Simulation summary

Calculations on the polar Pca2₁ phase of HfO2 with 6.25 cat.% Al and 6.25 cat.% Ta ((001)-oriented film at 0% biaxial strain, single Hf28Al2Ta2O64 special quasirandom structure) with r²SCAN+rVV10 yield a mean bond length around Al of 1.961 angstrom and an effective coordination number of hafnium of 6.6.